compound & system & functional & remark & avg. cation Bader charge, cation plane no. 1 [e] & avg. cation Bader charge, cation plane no. 2 [e] & avg. cation Bader charge, cation plane no. 3 [e] & avg. cation Bader charge, cation plane no. 4 [e] & avg. cation Bader charge, cation plane no. 5 [e] & avg. cation Bader charge, cation plane no. 6 [e] \\
\hline
shorted FeCAP made of (111)-oriented Pca21 ZrO$_{2}$ and Ru(0001) electrodes & 10 cation planes thick, hcp Ru strained to fit the film, abrupt single-domain model, polarization counted from cubic fluorite, planes counted from the interface that the polarization points away from & r2SCAN+rVV10 & not checked against measurements & 2.58 & 2.68 & 2.68 & 2.68 & 2.68 & 2.68 \\